DFT results

According to SevenNet-l3i5 (machine-learned potential), a theta-tantalum nitride(11-20) slab (10.2 Å film) has a surface energy of 2.52 J/m2.
At the LDA level, the (11-20) surface of CuAl3 [R-3m] (8.5 Å film) (remark: doubtful: it includes the strain energy of another functional's geometry) shows a surface energy of 1.15 J/m2.
According to PBE, an orthorhombic W₅Mo(010) slab [Cmmm] (6.8 Å film) has a surface energy of 3.27 J/m2.
According to MACE-MPA-0 (machine-learned potential), a monoclinic NiZnS₄(010) slab [P2₁/c] (5.7 Å film) has a surface energy of 0.22 J/m2.
According to RPBE, a monoclinic Fe₂Pt₃Ni(001) slab [P2/m] (19.8 Å film) (remark: doubtful: it includes the strain energy of another functional's geometry) has a surface energy of 1.57 J/m2.
According to optB86b-vdW, the (110) face of cubic Ru (ruthenium) [Fm-3m] (9.3 Å film) (remark: doubtful: it includes the strain energy of another functional's geometry) has a surface energy of 3.34 J/m2.
According to PBEsol, a trigonal Zn₆As₃BrCl₂(10-10) slab [P31m] (6.2 Å film) has a surface energy of 0.22 J/m2.
According to rigid-ion Morse (force field), a monoclinic SnGeO₄(010) slab [P2₁/c] (5.0 Å film) has a surface energy of 1.99 J/m2.